Calculated properties

Crystal	Symmetry	System	Theory	Result
Sr2ZrTaO6	C2/m	(11-1) surface, ending in Sr2O2 over O and, on the other side, ending in O over ZrTaO2	r2SCAN meta-GGA	average surface formation energy 1.24 J/m^2; mean direction-averaged surface stress (tensile positive) 1.3 N/m
stannite CuZn2InS4	I-42m	Mg on Cu's site	HSE06 hybrid DFT	(1+/0) thermodynamic transition level above the valence band edge 2.01 eV; donor ionization energy (1+/0) 0.03 eV